Calculated properties

1. bare Ir(111) surface, C atom (in C4O4W; bonded to O and W; one of 3 alike) of reacted W(CO)6 (split into C4O4W (on Ir) and 2 × CO (on Ir)), adsorption density 0.98 nm⁻²: r2SCAN+rVV10 (remark: other products may be lower) bond length C-O 1.15 Å, bond length C-W 2.01 Å, height above the adsorbate-free surface's top heavy atom 2.9 Å
2. bis(N,N'-diisopropylacetamidinato)manganese adsorbed on hydroxylated α-Al2O3(0001), with 15.3 bridging OH per nm², molecularly adsorbed at 0.73 per nm²: r2SCAN+rVV10 (remark: not checked against measurements) adsorption energy (negative if bound) -1.27 eV
3. O on S's site in free-standing monolayer PdS2 (pentagonal): dielectric-dependent range-separated hybrid r2SCAN (remark: a charge is only barely stable; such values missed their lab check) transition level above valence band (0/-1) 2.66 eV, transition level below conduction band (0/-1) 0.09 eV, transition level relative to the vacuum level (0/-1) -3.86 eV
4. N on O's site in a stack of amorphous HfO2 between W(110) electrodes with 6.2 more O per nm², 1.3 Å from the electrode's outer plane at interface 1, at a site bonded to 1 Hf + 2 W, 8.8×10¹³ per cm²: HSE06 (remark: one site in one model; not checked against measurements) formation energy at the electrode's Fermi level (against N2 molecules and O2 molecules) 1.93 eV